cubic Cs₂NaAmF₆ (space group Fm3̄m, #225)
functional: r²SCAN shifted to the HSE06 gap
static index of refraction (electronic only): 1.50
optical dielectric constant: 2.24
RI at 589 nm: 1.51
Abbe coefficient: 87
threshold energy for direct absorption of 1 per micrometer: 3.70 eV
theoretical absorption onset energy minus bandgap: 0.06 eV

rhombohedral TaV(PO₄)₃ (space group R3c, #161)
functional: r²SCAN+U shifted to the HSE06 gap
static index of refraction (electronic only): 1.79
optical dielectric constant: 3.20
RI at 589 nm: 1.84
optical anisotropy Δn in the long-wavelength limit: 0.014
589 nm birefringence: 0.015
threshold energy for direct absorption of 1 per micrometer: 2.88 eV

triclinic C₁₅H₁₂ClFN₂O₅ (space group P1̄, #2)
functional: r²SCAN+rVV10 shifted to the HSE06 gap
static index of refraction (electronic only): 1.80
optical dielectric constant: 3.25
RI at 589 nm: 1.87
optical anisotropy Δn in the long-wavelength limit: 0.396
589 nm birefringence: 0.489
Abbe coefficient: 12

CsK3Mg2Sn2 (space group Pm)
functional: r²SCAN shifted to the HSE06 gap
static index of refraction (electronic only): 3.30
optical dielectric constant: 10.9
RI at 589 nm: 3.58
optical anisotropy Δn in the long-wavelength limit: 0.685
589 nm birefringence: 1.588
threshold energy for direct absorption of 1 per micrometer: 0.82 eV

monoclinic HgFe₂Cl₈ (space group C2/m, #12)
functional: r²SCAN+U+rVV10 shifted to the HSE06 gap
static index of refraction (electronic only): 1.92
optical dielectric constant: 3.67
RI at 589 nm: 2.01
optical anisotropy Δn in the long-wavelength limit: 0.146
589 nm birefringence: 0.189
Abbe coefficient: 12

NiGeF6 (space group R-3)
functional: r²SCAN+U shifted to the HSE06 gap
static index of refraction (electronic only): 1.49
optical dielectric constant: 2.22
RI at 589 nm: 1.50
optical anisotropy Δn in the long-wavelength limit: 0.002
589 nm birefringence: 0.002
Abbe coefficient: 82

orthorhombic La₃Hf₂O₄N₃ (space group Imm2, #44)
functional: r²SCAN shifted to the HSE06 gap
static index of refraction (electronic only): 2.39
optical dielectric constant: 5.70
RI at 589 nm: 2.50
optical anisotropy Δn in the long-wavelength limit: 0.133
589 nm birefringence: 0.172
Abbe coefficient: 15

monoclinic Tl₃PuF₇ (space group Cm, #8)
functional: r²SCAN shifted to the HSE06 gap
static index of refraction (electronic only): 1.74
optical dielectric constant: 3.03
RI at 589 nm: 1.78
optical anisotropy Δn in the long-wavelength limit: 0.048
589 nm birefringence: 0.057
Abbe coefficient: 29